{"compound": "amorphous In-Ga-Zn-O (In:Ga:Zn = 2:3:1)", "system": "O atom (bonded to 3 In; 3.11 Å from the defect) at interstitial H (charge -1; as H on metal; nearest metals Zn at 1.7 Å, Zn at 2.0 Å, In at 2.4 Å, In at 2.8 Å and Ga at 3.6 Å)", "method": "r2SCAN", "remark": "such values missed their lab check; a learned potential made the glass; usually not the lowest form at this charge; includes a lasting rearrangement of the glass", "C_Q(¹⁷O) [MHz]": 4.02, "electric field gradient asymmetry parameter": 0.45}
{"compound": "amorphous In-Zn-O with In:Zn = 1:3", "system": "O atom (bonded to 2 In and 2 Zn; 2.38 Å from the defect) at interstitial H (charge -1; as H on metal; nearest metals Zn at 1.7 Å, Zn at 1.8 Å, Zn at 2.4 Å, Zn at 3.0 Å and Zn at 3.3 Å)", "method": "HSE06 on r²SCAN geometries", "remark": "such values missed their lab check; a learned potential made the glass; it may ionize in a larger cell; usually not the lowest form at this charge", "C_Q(¹⁷O) [MHz]": 3.28}
{"compound": "amorphous Ga-Zn-O with Ga:Zn = 5:1", "system": "O atom (bonded to 2 Ga and 1 Zn at 1.83 to 1.98 Å), no defects, quench #3", "method": "r²SCAN with semicore states", "remark": "such values missed their lab check; a learned potential made the glass", "C_Q(¹⁷O) [MHz]": 4.70}
{"compound": "amorphous In-Ga-O with In:Ga = 1:1", "system": "O atom (bonded to 3 In and 1 Ga; to 3 In without the defect; 2.34 Å from the defect) at an O vacancy holding one H (charge +1; as H on metal; the missing O was bonded to 2 In and 1 Ga; nearest metals Ga at 1.7 Å, In at 2.2 Å, In at 2.3 Å, In at 3.6 Å and In at 3.7 Å)", "method": "LAK on r²SCAN geometries", "remark": "such values missed their lab check; a learned potential made the glass", "C_Q(¹⁷O) [MHz]": 2.38}
{"compound": "amorphous Ga-Zn-O with Ga:Zn = 2:1", "system": "O atom (bonded to 3 Ga at 1.87 to 2.01 Å), no defects, quench #6", "method": "r²SCAN with semicore states", "remark": "such values missed their lab check; a learned potential made the glass", "C_Q(¹⁷O) [MHz]": 5.18}
{"compound": "amorphous In-Ga-Zn-O (In:Ga:Zn = 1:2:1)", "system": "O atom (bonded to 1 In, 1 Ga and 1 Zn; 3.84 Å from the defect) at interstitial H (charge +1; as a hydroxyl; nearest metals Ga at 2.4 Å, Ga at 2.5 Å, In at 2.6 Å, Ga at 2.7 Å and In at 3.0 Å)", "method": "LAK on r²SCAN geometries", "remark": "such values missed their lab check; a learned potential made the glass", "C_Q(¹⁷O) [MHz]": 2.79}
{"compound": "amorphous In-Ga-Zn oxide (In:Ga:Zn = 1:4:1)", "system": "O atom (bonded to 1 In and 2 Ga at 1.86 to 2.06 Å), defect-free, quenched sample 3", "method": "r²SCAN with semicore states", "remark": "such values missed their lab check; a learned potential made the glass", "C_Q(¹⁷O) [MHz]": 4.18}
{"compound": "amorphous In-Zn-O with In:Zn = 1:2", "system": "O atom (bonded to 2 In and 2 Zn; 3.94 Å from the defect) at interstitial H (charge -1; as a hydroxyl; nearest metals Zn at 2.4 Å, Zn at 2.5 Å, In at 2.9 Å, Zn at 3.0 Å and In at 3.1 Å)", "method": "HSE06 on r²SCAN geometries", "remark": "such values missed their lab check; a learned potential made the glass; it may ionize in a larger cell; metals trap two of the electrons, and in HSE06 such forms are almost never as stable as charge +1; includes a lasting rearrangement of the glass", "C_Q(¹⁷O) [MHz]": 2.69}
{"compound": "amorphous In-Ga-Zn oxide (In:Ga:Zn = 3:2:1)", "system": "O atom (bonded to 1 In, 2 Ga and 1 Zn; 2.93 Å from the defect) at interstitial H (charge -1; as H on metal; nearest metals In at 1.8 Å, Ga at 2.0 Å, Zn at 2.0 Å, Ga at 2.8 Å and Ga at 3.1 Å)", "method": "r2SCAN", "remark": "such values missed their lab check; a learned potential made the glass; usually not the lowest form at this charge", "C_Q(¹⁷O) [MHz]": 2.33, "electric field gradient asymmetry parameter": 0.63}
{"compound": "amorphous In-Ga-Zn-O (In:Ga:Zn = 2:1:3)", "system": "O atom (bonded to 2 In and 1 Zn; 3.11 Å from the defect) at an O vacancy holding one H (charge +1; as H on metal; the missing O was bonded to 1 In and 2 Zn; nearest metals Zn at 1.8 Å, In at 2.0 Å, Zn at 2.6 Å, Zn at 3.4 Å and Zn at 3.4 Å)", "method": "r2SCAN", "remark": "such values missed their lab check; a learned potential made the glass", "C_Q(¹⁷O) [MHz]": 5.76, "electric field gradient asymmetry parameter": 0.41}
{"compound": "amorphous In-Ga-Zn-O (In:Ga:Zn = 2:1:2)", "system": "O atom (bonded to 3 In and 1 Ga; 3.28 Å from the defect) at an O vacancy holding one H (charge +1; as H on metal; the missing O was bonded to 3 In and 1 Zn; nearest metals In at 1.8 Å, Zn at 2.0 Å, In at 2.2 Å, Ga at 3.5 Å and Zn at 3.7 Å)", "method": "r2SCAN", "remark": "such values missed their lab check; a learned potential made the glass; includes a lasting rearrangement of the glass; the sign means little, as η is near 1", "C_Q(¹⁷O) [MHz]": -3.78, "electric field gradient asymmetry parameter": 0.91}
{"compound": "amorphous Ga2O3", "system": "O atom (bonded to 3 Ga; 3.54 Å from the defect) at interstitial H (charge -1; as a hydroxyl; nearest metals Ga at 2.4 Å, Ga at 2.6 Å, Ga at 3.0 Å, Ga at 3.4 Å and Ga at 3.4 Å)", "method": "r2SCAN", "remark": "such values missed their lab check; a learned potential made the glass; metals trap two of the electrons; includes a lasting rearrangement of the glass", "C_Q(¹⁷O) [MHz]": 5.71, "electric field gradient asymmetry parameter": 0.37}
{"compound": "amorphous In-Zn oxide (In:Zn = 1:5)", "system": "O atom (bonded to 4 Zn; 3.27 Å from the defect) at an O vacancy (charge 0; the missing O was bonded to 4 Zn; nearest metals Zn at 1.7 Å, Zn at 1.8 Å, Zn at 1.9 Å, Zn at 2.1 Å and Zn at 3.2 Å)", "method": "HSE06 on r²SCAN geometries", "remark": "such values missed their lab check; a learned potential made the glass; it may ionize in a larger cell; the sign means little, as η is near 1", "C_Q(¹⁷O) [MHz]": -1.94}
{"compound": "amorphous In-Zn-O with In:Zn = 2:1", "system": "O atom (bonded to 3 In and 1 Zn; 3.41 Å from the defect) at interstitial H (charge -1; as a hydroxyl; nearest metals In at 2.4 Å, In at 2.6 Å, Zn at 2.7 Å, Zn at 2.7 Å and In at 2.8 Å)", "method": "r2SCAN", "remark": "such values missed their lab check; a learned potential made the glass; it may ionize in a larger cell; metals trap two of the electrons, and in HSE06 such forms are almost never as stable as charge +1", "C_Q(¹⁷O) [MHz]": -1.52, "electric field gradient asymmetry parameter": 0.85}
{"compound": "amorphous In-Ga-Zn-O (In:Ga:Zn = 5:1:3)", "system": "O atom (neighbours Zn at 2.01 Å (which has 4 O), In at 2.09 Å (5 O), Zn at 2.15 Å (5 O), In at 2.15 Å (5 O); 2.88 Å from the defect) at interstitial H (charge -1; as H on metal; nearest metals In at 1.8 Å, In at 1.9 Å, Zn at 2.8 Å, Ga at 2.9 Å and Zn at 3.2 Å)", "method": "HSE06 on r²SCAN geometries", "remark": "such values missed their lab check; a learned potential made the glass; usually not the lowest form at this charge", "C_Q(¹⁷O) [MHz]": -2.39, "electric field gradient asymmetry parameter": 0.64}
{"compound": "amorphous In-Ga-Zn-O (In:Ga:Zn = 4:1:1)", "system": "O atom (bonded to 2 In and 1 Ga; to 1 In and 2 Ga without the defect; 3.31 Å from the defect) at interstitial H (charge -1; as a hydroxyl; nearest metals Ga at 2.5 Å, Ga at 2.5 Å, In at 2.6 Å, In at 2.7 Å and In at 2.8 Å)", "method": "LAK on r²SCAN geometries", "remark": "such values missed their lab check; a learned potential made the glass; the structure isn't a minimum in HSE06; metals trap two of the electrons, and in HSE06 such forms are almost never as stable as charge +1", "C_Q(¹⁷O) [MHz]": 3.71}
{"compound": "amorphous Ga-Zn-O with Ga:Zn = 1:1", "system": "O atom (bonded to 2 Ga and 1 Zn; 2.97 Å from the defect) at interstitial H (charge -1; as a hydroxyl; nearest metals Ga at 2.3 Å, Zn at 2.4 Å, Zn at 2.6 Å, Zn at 2.7 Å and Zn at 2.9 Å)", "method": "HSE06 on r²SCAN geometries", "remark": "such values missed their lab check; a learned potential made the glass; metals trap two of the electrons", "C_Q(¹⁷O) [MHz]": 4.97}
{"compound": "amorphous In-Ga-Zn-O (In:Ga:Zn = 1:3:2)", "system": "O atom (bonded to 1 Ga and 2 Zn; 3.14 Å from the defect) at an O vacancy holding one H (charge +1; as H on metal; the missing O was bonded to 2 Ga and 1 Zn; nearest metals Ga at 1.8 Å, Zn at 2.0 Å, Ga at 2.8 Å, Zn at 3.3 Å and Ga at 3.5 Å)", "method": "r2SCAN", "remark": "such values missed their lab check; a learned potential made the glass; includes a lasting rearrangement of the glass; the sign means little, as η is near 1", "C_Q(¹⁷O) [MHz]": 3.60, "electric field gradient asymmetry parameter": 0.95}
{"compound": "amorphous InGaZnO4 (cooled at 3 K/ps)", "system": "O atom (bonded to 1 In, 1 Ga and 1 Zn; 2.83 Å from the defect) at an O vacancy with one H 2.2 Å away (charge -1; as H on metal; the missing O was bonded to 2 Ga and 1 Zn; the metals nearest to the vacant site are Ga at 1.6 Å, Ga at 1.6 Å, Zn at 2.1 Å, Ga at 3.2 Å and Zn at 3.4 Å)", "method": "r2SCAN", "remark": "such values missed their lab check; a learned potential made the glass; metals trap two of the electrons, and in HSE06 such forms are almost never as stable as charge +1", "C_Q(¹⁷O) [MHz]": -4.81, "electric field gradient asymmetry parameter": 0.84}
{"compound": "amorphous In-Ga oxide (In:Ga = 3:1)", "system": "O atom (bonded to 1 In and 2 Ga; to 3 In and 1 Ga without the defect; 1.88 Å from the defect) at an O vacancy (charge +2; the missing O was bonded to 2 In and 2 Ga; nearest metals Ga at 2.0 Å, Ga at 2.1 Å, In at 2.6 Å, In at 2.7 Å and In at 3.6 Å)", "method": "HSE06 on r²SCAN geometries", "remark": "such values missed their lab check; a learned potential made the glass", "C_Q(¹⁷O) [MHz]": 6.15}
{"compound": "amorphous In-Ga-Zn-O (In:Ga:Zn = 10:1:1)", "system": "O atom (bonded to 3 In; 3.05 Å from the defect) at interstitial H (charge +1; as a hydroxyl; nearest metals Zn at 2.5 Å, In at 2.8 Å, In at 2.9 Å, In at 3.0 Å and In at 3.0 Å)", "method": "HSE06 on r²SCAN geometries", "remark": "such values missed their lab check; a learned potential made the glass; the structure isn't a minimum in HSE06; includes a lasting rearrangement of the glass", "C_Q(¹⁷O) [MHz]": 3.75}
{"compound": "amorphous In-Ga-O with In:Ga = 1:5", "system": "O atom (bonded to 1 In and 2 Ga; 3.89 Å from the defect) at an O vacancy (charge 0; the missing O was bonded to 1 In and 2 Ga; nearest metals Ga at 1.5 Å, In at 1.8 Å, Ga at 2.3 Å, Ga at 3.2 Å and Ga at 3.4 Å)", "method": "LAK on r²SCAN geometries", "remark": "such values missed their lab check; a learned potential made the glass; the sign means little, as η is near 1", "C_Q(¹⁷O) [MHz]": -4.73}
{"compound": "amorphous Ga-Zn-O with Ga:Zn = 1:2", "system": "O atom (bonded to 2 Ga and 1 Zn at 1.85 to 1.97 Å), no defects, quench #6", "method": "r²SCAN with semicore states", "remark": "such values missed their lab check; a learned potential made the glass", "C_Q(¹⁷O) [MHz]": 4.80}
{"compound": "amorphous In-Ga-O with In:Ga = 2:1", "system": "O atom (bonded to 2 In and 1 Ga; to 3 In and 1 Ga without the defect; 2.72 Å from the defect) at an O vacancy (charge +2; the missing O was bonded to 4 In; nearest metals In at 2.2 Å, In at 2.4 Å, In at 2.6 Å, In at 2.7 Å and In at 3.5 Å)", "method": "r2SCAN", "remark": "such values missed their lab check; a learned potential made the glass", "C_Q(¹⁷O) [MHz]": -3.62, "electric field gradient asymmetry parameter": 0.87}